Calculated properties

Co2AlSi (space group P4/mmm) / HSE06 hybrid DFT / lowest optical phonon at the zone centre (negative if imaginary): 216.4 cm⁻¹
Hf2NbCN2 (space group I4mm) / DFT (PBEsol) / lowest optical phonon at the zone centre (negative if imaginary): 129.2 cm⁻¹
LaRh2Zn3 (space group P6/mmm), -1% uniaxial strain along [1-100] / DFT (PBEsol) / lowest optical phonon at the zone centre (negative if imaginary): 85.74 cm⁻¹
Cd2SrBr6 (space group P-62m) / PET-MAD-S 1.6 (machine-learned potential) / lowest optical phonon at the zone centre (negative if imaginary): -90.57 cm⁻¹